compound	space group	system	experiment	theory	result
ordered MoS1.5Te0.5	Imm2	+2.25% biaxial strain in the (010) plane	-	PBE+D3(BJ)	lattice parameter along the a axis 3.306 Å; b-axis lattice constant 25.17 Å; cell length c 5.691 Å; crystal density 5.830 g/cm³; ⟨dNN⟩ 2.465 Å; minimum distance from Te to its nearest neighbors 2.698 Å
SnSi3C4	P3m1	+2% biaxial strain in the (0001) plane	-	DFT-PBEsol	lattice parameter along the a axis 3.263 Å; cell length c 10.48 Å; crystal density 4.313 g/cm³; ⟨dNN⟩ 1.916 Å; minimum distance from Sn to its nearest neighbors 2.076 Å; distance from tin to the furthest atom in its first coordination sphere 2.199 Å
Na2AgAl3O6	C2/m	C2/m order with 67% unlike pairs	-	DFT-PBEsol	lattice parameter along the a axis 4.995 Å; b-axis lattice constant 8.651 Å; cell length c 5.738 Å; crystal density 4.632 g/cm³; ⟨dNN⟩ 2.053 Å
MgCu2 intermetallic	Fd-3m	at 5 GPa	MgCu2 (MgCu2 type (C15), Fd-3m) at ambient pressure: a = 7.04 Å; MgCu2 (Fd-3m) at ambient pressure: density = 5.76 g/cm³ (single crystal, 298 K)	DFT-PBEsol	lattice parameter along the a axis 6.842 Å; crystal density 6.278 g/cm³; ⟨dNN⟩ 2.558 Å; minimum distance from Cu to its nearest neighbors 2.419 Å; distance from copper to the furthest atom in its first coordination sphere 2.419 Å; dilatation ΔV/V -4.227 %
osbornite (titanium nitride)	-	-	a = 4.23 Å, density = 5.3 g/cm³ (listed as bulk density)	DFT (LDA)	lattice parameter along the a axis 4.176 Å; crystal density 5.641 g/cm³; ⟨dNN⟩ 2.088 Å; minimum distance from N to its nearest neighbors 2.088 Å; distance from nitrogen to the furthest atom in its first coordination sphere 2.088 Å
MnBiS2Cl	C2/m	+2% biaxial strain in the (001) plane	-	DFT-PBEsol	lattice parameter along the a axis 12.50 Å; b-axis lattice constant 3.911 Å; cell length c 9.045 Å; crystal density 5.461 g/cm³; ⟨dNN⟩ 2.545 Å; minimum distance from Bi to its nearest neighbors 2.624 Å
Hg3Zn5S8	Pm	+2% uniaxial strain along [010]	-	DFT (LDA)	lattice parameter along the a axis 6.712 Å; b-axis lattice constant 3.933 Å; cell length c 12.68 Å; crystal density 5.881 g/cm³; ⟨dNN⟩ 2.337 Å; minimum distance from Hg to its nearest neighbors 2.491 Å
ordered Ba0.5Sr0.5HfO3	Pmm2	-	-	DFT-PBE	lattice parameter along the a axis 4.178 Å; b-axis lattice constant 8.356 Å; cell length c 4.178 Å; crystal density 7.718 g/cm³; ⟨dNN⟩ 2.252 Å